compound & symmetry & system & theory & ionization potential (IP) [eV] & expt. \\
\hline
rock-salt BaSe & Fm-3m & (001) surface, 6.6 Å film & PBEsol+SOC & 4.1 & BaSe (cubic, Fm-3m): ionisation energy 4.7 eV (298 K, photoelectric threshold) \\